[r2SCAN] LaNi4Ga (space group Cmmm): Ga 4s electron count per atom (filled states) = 1.2, band center ε_4s − EF of occupied Ga states = -7.40 eV, Ga 4p electron count per atom (filled states) = 2.5, band center ε_4p − EF of occupied Ga states = -3.43 eV
[r2SCAN] orthorhombic TiWB3 (space group Cmcm, No. 63): principal EFG component Vzz at the Ti site = 1.06 ×10²¹ V/m², asymmetry parameter of the electric field gradient at Ti = 0.10, Ti quadrupolar coupling magnitude = 6.33 MHz, highest ν_NQR(Ti) = 1.35 MHz, principal EFG component Vzz at the W site = 8.04 ×10²¹ V/m², asymmetry parameter of the electric field gradient at W = 0.18
[r2SCAN] orthorhombic Rh2VGe (space group Pmmn, No. 59): magnetization M = 0.0 μB per atom
[r2SCAN+U] trigonal CdNpTiO6 (space group P-31c, No. 163): μ0M = 0.099 T